Simulation summary

rev-vdW-DF2 run on reaction Ru(CH2CHCH2)2(cod)* → Ru(CH2CHCH2)(cod)* + CH2CHCH2* on Ru(0001) precovered with 7.5 CO per nm², 1.59 nm² cell, cod: 1,5-cyclooctadiene (remark: the barrier may be too high, as the path starts above the reactants' lowest state; the saddle has no imaginary mode on a rigid slab; a lower path may have been missed; the saddle is mainly another motion than the bond's breaking) finished: r(Ru···C) of the scissile bond in the transition structure = 2.63 Å, Bader charge on the adsorbate in the transition state (net) = 0.40 e, ZPVE correction to the forward barrier height = -0.03 eV